With BEEF-vdW, we obtain for B6P5As (space group Cm) (+3.38% shear strain between [001] and [010]) a mean electron effective mass of 0.33 electron masses. Calculations on BaSrCa$_{2}$Se$_{8}$ (space group P422) with PBEsol yield a formation energy of -1.35 eV per atom. Calculations on Ir$_{8}$Ni$_{3}$ (space group C2/m) (P = 5 GPa) with SOGGA11 yield a volume of 13.4 Å³ per atom. Calculations on W$_{2}$Rh$_{2}$CoAl$_{5}$ (space group P1) (P1-type ordering) with HSE06 yield a calculated band gap of 0.00 eV.